Simulation summary

a single Mo adatom on Cu(100) with Cr in a quarter of its top layer was studied in transition-state theory on RPBE with PBEsol's prefactor (remark: not checked against measurements; the program warned about an electronic state; functionals disagree on its spin; the added element's arrangement is assumed; the prefactor is assumed, and may be tenfold off), where its single-path rate of place exchange between adatom and surface atom at 25 °C equals 3600 s⁻¹, its single-path rate of place exchange between adatom and surface atom at 100 °C equals 280000 s⁻¹, its single-path rate of place exchange between adatom and surface atom at 250 °C equals 4.1e+07 s⁻¹ and its single-path rate of place exchange between adatom and surface atom at 400 °C equals 6.4e+08 s⁻¹.